DFT results

Mg2Pd3Pb in C2/m
functional: SG4
density of states within about 0.4 eV of the Fermi level: 0.380 states/eV per atom